According to r²SCAN+rVV10, the (010) face of Mg3 S1 Se2 (Cc, #9) has an IP of 6.41 eV.
According to r²SCAN+D4, the (0001) face of As2 S1 Te2 (R-3m, #166) has an IP of 4.98 eV.
According to r²SCAN, the (112) face of O4 Sc1 V1 (Cmcm, #63) has an IP of 7.57 eV.
According to r²SCAN, the (001) face of ordered Mg0.5Hg0.5Te (P-4m2, #115) has an IP of 5.76 eV.
At the r²SCAN level, the (10-14) face of B2 Cr1 O6 Y1 (R-3, #148) shows an IP of 5.75 eV.
At the r²SCAN+U level, the (221) face of B3 La1 Ni1 O7 (Cmme, #67) shows an IP of 6.21 eV.
At the r²SCAN level, the (110) face of byströmite (MgSb2O6) shows an IP of 7.68 eV.
According to r²SCAN+rVV10, the (100) face of Se1 Si1 (P21/c, #14) has an IP of 4.88 eV.
At the r²SCAN level, the (100) face of O10 Ra1 W3 (P21/c, #14) shows an IP of 7.50 eV.
According to r²SCAN+rVV10, the (010) surface of SrSn2O3 (Pnma) has an IP of 5.16 eV.
According to r²SCAN+U, the (010) face of triclinic NiV2O6 has an IP of 7.80 eV.
At the r²SCAN level, the (100) face of C4 N6 (Cmce, #64) shows an IP of 7.28 eV.